Q: What does ωB97X-D3(BJ) give for gaseous MgCl(NiPr2)⁻ (doublet, anion of: chloro(diisopropylamido)magnesium)?
A: The vibrational zero-point energy is 5.314 eV.

Q: What does HSE06 on r2SCAN geometries give for an O atom (bonded to 2 In and 1 Ga; 2.96 Å from the defect) at an O vacancy with one H 2.7 Å away (charge -1; as H on metal; the missing O was bonded to 1 In, 1 Ga and 1 Zn; the metals nearest to the vacant site are Zn at 1.8 Å, In at 1.8 Å, In at 2.8 Å, In at 2.9 Å and Ga at 3.1 Å) in amorphous In-Ga-Zn oxide (In:Ga:Zn = 4:2:3) (remark: such values missed their lab check; a learned potential made the glass; metals trap two of the electrons, and in HSE06 such forms are almost never as stable as charge +1)?
A: The C_Q (e²qQ/h) of ¹⁷O is 5.89 MHz.

Task: estimate the r2SCAN result for ZnO (P63mc) with As on 6.25% of the Zn sites (2.6×10²¹ cm⁻³) (periodic array of neutral dopants, at the undoped r2SCAN lattice, site symmetry m, no spin-orbit coupling) (remark: the same calculation in HSE06 missed its lab check; the mass is rough, as the band is strongly mixed).
Answer: optical (conductivity) effective mass of electrons 0.685 m₀ and bare plasma energy 2.31 eV

Task: estimate the rev-vdW-DF2//r2SCAN+rVV10 result for the reaction O-H* + ZrCl4 → O-ZrCl3* + HCl (first ligand exchange) on amorphous InGaZnO4 surface with 6.9 OH groups per square nanometer (1.16 nm² cell) (remark: not checked against measurements; includes a rearrangement of the surface; one patch of a glass that a learned potential made; other bonds change too).
Answer: ΔE_ads of the pre-reaction complex (negative when bound) -2.60 eV

Task: estimate the HSE06 on r2SCAN geometries result for an O atom (bonded to 4 Zn; 3.08 Å from the defect) at an O vacancy holding one H (charge -1; as H on metal; the missing O was bonded to 1 Ga and 3 Zn; nearest metals Zn at 1.6 Å, Zn at 2.2 Å, Zn at 2.2 Å, Ga at 2.3 Å and Zn at 3.3 Å) in amorphous oxide of Ga and Zn in the atomic ratio 1:5 (remark: such values missed their lab check; a learned potential made the glass; it may ionize in a larger cell; metals trap two of the electrons, and in HSE06 such forms are almost never as stable as charge +1).
Answer: C_Q (e²qQ/h) of ¹⁷O 2.21 MHz

Q: What does r2SCAN give for an N vacancy near the interface of Si3N4 on the polar faces of GaN (3.9 Å into the GaN from interface 1, the Ga face, (0001), of GaN against Si3N4) (remark: one site in one model; shallow levels aren't counted)?
A: The q(EF = E_VBM), GaN is 1 e and the stable charge state for the Fermi level at the GaN conduction band minimum is 0.00 e.

Q: What does r2SCAN give for the complex formed by a scandium dopant on a gallium site and a boron dopant on a gallium site in Ga1 N1 (charge 0)?
A: The average Bader charge of 2 Ga atoms 4.1 Å from the defect center is 1.60 e, the Bader effective charge of an individual Ga atom at a distance of 4.4 Å from the defect center is 1.60 e and the Bader effective charge of an individual N atom at a distance of 4.6 Å from the defect center is -1.61 e.

Task: estimate the transition-state theory on PBEsol result for one adsorbed Al atom at an A-type step (square microfacet) of Al(111) with an alternating Al–W step edge (remark: the same calculation in r2SCAN+rVV10 missed its lab check on barriers; the adatom is metastable, as it's lower once it enters or rearranges the surface; probably depends on the cell's size; the added element's arrangement is assumed).
Answer: per-path rate constant for hopping along the foot of the step at 25 °C 1.4 s⁻¹, per-path rate constant for hopping along the foot of the step at 100 °C 480 s⁻¹, per-path rate constant for hopping along the foot of the step at 250 °C 380000 s⁻¹ and per-path rate constant for hopping along the foot of the step at 400 °C 1.6e+07 s⁻¹